{"compound": "Ti3Ir2In3", "space_group": "P-62m, No. 189", "method": "r2SCAN", "formation energy from the elements [eV atom⁻¹]": -0.62}
{"compound": "Sr4RhAg", "system": "(010) film, about 14 Å thick (on the ordered crystal's own axes)", "method": "HSE06", "average DOS within approximately ±0.2 eV of the Fermi level [states/eV per atom]": 0.558}
{"compound": "InGeTe", "space_group": "R-3m", "system": "sheet, 1 layer", "method": "rVV10", "formation energy from the elements [eV atom⁻¹]": -0.11}
{"compound": "CoCu3Al", "space_group": "I4mm", "system": "(110) surface, 5.6 Å film", "method": "PBEsol", "mean distance to the closest neighbouring atom [Å]": 2.434, "slab thickness d between the centres of the outermost atoms [Å]": 4.290, "minimum nearest-neighbour distance [Å]": 2.391}
{"compound": "Zn8SeTe7", "space_group": "Pmm2", "method": "mBJ", "remark": "doubtful", "imaginary part of the refractive index at 589 nm": 0.001, "imaginary part of the refractive index at 193 nm": 2.249}
{"compound": "Fe6AlGe", "space_group": "P4/mmm, No. 123", "system": "point defect Zn(Ge), site fraction 1/4", "method": "r2SCAN", "substitutional energy [eV]": 0.23}
{"compound": "BaMg2S3(010) surface", "space_group": "Immm, No. 71", "system": "12.9 Å thick layer", "method": "TPSS", "VBM depth below vacuum [eV]": 4.75}
{"compound": "lithium hexachloroiridate(IV)", "space_group": "R-3, No. 148", "method": "optB86b-vdW", "calculated band gap [eV]": 0.00}
{"compound": "Ba4Zn4N", "space_group": "I4/mmm", "system": "neutral N vacancy, 36-atom cell, from the pure elements", "method": "HSE06", "remark": "doubtful: it includes the strain energy of another functional's geometry", "defect formation enthalpy ΔH_f [eV]": 0.84}
{"compound": "Bi4Y3InO12", "space_group": "P1, No. 1", "method": "HSE06", "remark": "doubtful: it includes the strain energy of another functional's geometry", "formation energy referenced to the Pna21 phases of BiInO3 and BiYO3 [meV atom⁻¹]": 3.462}
{"compound": "SnZnGe2O6", "space_group": "R3, No. 146", "system": "neutral point defect F(i), calculated in a cell of 40 atoms", "method": "r²SCAN-L", "average DOS within approximately ±0.4 eV of the Fermi level [states/eV per atom]": 0.045}
{"compound": "potassium orthovanadate(100) surface", "space_group": "I-42m, No. 121", "system": "8.3 Å thick layer", "method": "HSE06", "mean distance to the closest neighbouring atom [Å]": 2.059, "slab thickness d between the centres of the outermost atoms [Å]": 7.651, "minimum nearest-neighbour distance [Å]": 1.693}
{"compound": "Ti2TaNbAl12", "space_group": "P4/mmm, No. 123", "method": "PET-OMat-S (machine-learned potential)", "C44 [GPa]": 89.54, "VRH Poisson's ratio": 0.196}
{"compound": "Ga2S2Te(010) surface", "space_group": "Cc, No. 9", "system": "13.9 Å thick layer", "method": "r²SCAN+D4", "VBM depth below vacuum [eV]": 5.65}
{"compound": "InAl4P3Sb2", "space_group": "R3m", "method": "HSE06", "formation energy from the elements [eV atom⁻¹]": -0.42}
{"compound": "NbGaF6", "space_group": "P312", "system": "Ta substituting for Nb, 1 in 6", "method": "PBEsol", "calculated largest gap near E_F [eV]": 3.222, "calculated E_gap (HOMO-LUMO) [eV]": 3.222}
{"compound": "SrScIn", "system": "(100)-oriented film, approximately 7 Å thick, indexed in the ordered unit cell, with Al on the outermost In sites", "method": "HSE06", "E_vac − E_F [eV]": 3.31}
{"compound": "FePtCu(100) surface", "space_group": "Imm2, No. 44", "system": "5.4 Å thick layer", "method": "HSE06", "average DOS within approximately ±0.2 eV of the Fermi level [states/eV per atom]": 0.402, "max. atomic spin moment m_s [Bohr magnetons]": 3.487}
{"compound": "MgHfIr2(110) surface", "space_group": "P4/mmm, No. 123", "system": "11.4 Å thick layer", "method": "r2SCAN", "calculated band gap [eV]": 0.00}
{"compound": "CaZnIn", "space_group": "Pnma", "system": "neutral Ca vacancy, 24-atom cell, from the pure elements", "method": "optB88-vdW", "remark": "doubtful: it includes the strain energy of another functional's geometry", "defect formation enthalpy ΔH_f [eV]": 2.17}
{"compound": "Rh3Ni4(101) surface", "space_group": "I4/mmm, No. 139", "system": "7.8 Å thick layer", "method": "r2SCAN", "specific surface energy [J/m²]": 2.33}
{"compound": "SnTe2", "space_group": "Pa-3", "method": "PBEsol", "unit-cell parameter a [Å]": 7.473, "theoretical density [g/cm3]": 5.951, "mean distance to the closest neighbouring atom [Å]": 2.906, "minimum nearest-neighbour distance [Å]": 2.787}
{"compound": "In3P2Sb(110) surface", "space_group": "Cmc2_1, No. 36", "system": "4.2 Å thick layer", "method": "HSE06", "VBM depth below vacuum [eV]": 5.77}
{"compound": "V3W2Mo3(100) surface", "space_group": "Immm, No. 71", "system": "4.6 Å thick layer", "method": "AM05", "average DOS within approximately ±0.2 eV of the Fermi level [states/eV per atom]": 1.255}